Simulation summary

Within HSE06, Ge on Al's site next to a vacancy of Al in alpha-Al2O3 in R-3c (charge +1, spin 3/2, about C3 symmetry, nucleus: Al with 6 O at 1.85 to 1.97 Å, 4.0 Å from the atom with the most spin, mean of 3 alike) (remark: a state with opposed spins is lower; the ground state is unsure; the isotropic part lacks core polarization) is found to have an isotropic hyperfine parameter a for ²⁷Al of 1.42 MHz and a ²⁷Al anisotropic hyperfine constant b (A∥ = a + 2b) of 0.67 MHz.